Mg<sub>3</sub>Se<sub>2</sub>S [Cmc2<sub>1</sub>, orthorhombic]; HSE06; calculated electronic band gap 3.9 eV
NASICON-type AgHf<sub>2</sub>P<sub>3</sub>O<sub>12</sub>; r²SCAN; calculated electronic band gap 4.4 eV
ScZr3Sb2 [I4mm]; r²SCAN; calculated electronic band gap 0.0 eV
Sc2O3 [R-3c]; DD-RSH-CAM; calculated electronic band gap 7.5 eV [observed: Sc2O3 (Ia-3): band gap = 6.0 eV (approximate)]
chalcopyrite CdSnP2 [I-42d]; r²SCAN; calculated electronic band gap 0.8 eV [observed: band gap = 1.17 eV (chalcopyrite)]
Nb<sub>3</sub>Te<sub>4</sub> [P6<sub>3</sub>/m, hexagonal]; r2SCAN+rVV10; calculated electronic band gap 0.0 eV [observed: band gap = 0 eV (Nb3Te4 type, a metal, no gap)]